Crystal & Case & Method & Remark & Δγ$_{GB}$ (specific resistance change from the clean GB) [fΩ m²] & AR [fΩ m²] & Average reflection probability R [%] & Landauer conductance per unit area [×10¹⁵ S/m²] \\
\hline
nickel at a Σ7 (321)[$\bar{1}$11] symmetrical tilt grain boundary in body-centered cubic molybdenum & sitting substitutionally on Mo positions, solute excess counted as 5.38 solute atoms per nm² & LAK + Landauer transport & the same calculation in r2SCAN missed its lab check on pure metals' clean boundaries; the solute changed the boundary's structure; may not be converged & 0.264 & 1.07 & 55.0 & 0.5162 \\